DFT results

Q: What does r2SCAN shifted to the HSE06 gap give for Ru2As3P (Pm)?
A: The refractive index at 589 nm (along b) is 4.66, the refractive index at 589 nm (at 35° from c) is 5.09 and the refractive index at 589 nm (at 34° from a) is 5.12.

Task: estimate the r²SCAN result for SrY2Al9 (R-3m).
Answer: resistivity times mean free path along worst axis 25.5 ×10⁻¹⁶ Ω m²

Task: estimate the r2SCAN+U result for Co7O2(AsO6)(AsO4) (Imma).
Answer: energy of formation -1.39 eV/atom

Q: What does r²SCAN give for Zr2CoB6 (Pbam)?
A: The resistivity times mean free path along worst axis is 59.8 ×10⁻¹⁶ Ω m².

Q: What does r²SCAN give for HfMnFe4 (F-43m)?
A: The computed band gap is 0.00 eV.

Task: estimate the r²SCAN result for Co4Al (I4/m).
Answer: permittivity at 633 nm (ε1) -7.8 and permittivity at 633 nm (ε2) 17

Q: What does r2SCAN+rVV10 give for K2U2NpS6 (C2/m)?
A: The states at the Fermi level per eV per atom of its element (U 6d) is 0.061, the states at the Fermi level per eV per atom of its element (U 5f) is 0.62, the states at the Fermi level per eV per atom of its element (Np 6d) is 0.073, the states at the Fermi level per eV per atom of its element (Np 5f) is 0.045 and the states at the Fermi level per eV per atom of its element (S 3p) is 0.020.

Task: estimate the r2SCAN+rVV10 result for Rb2PdTe2 (Immm).
Answer: electron density of states mass 1.9 m_e, effective density of conduction states at 300 K 6.8e+19 per cm³, distance to the next conduction band 2.42 eV, hole mass 0.62 m_e, hole density of states mass 1.8 m_e and effective density of valence states at 300 K 6e+19 per cm³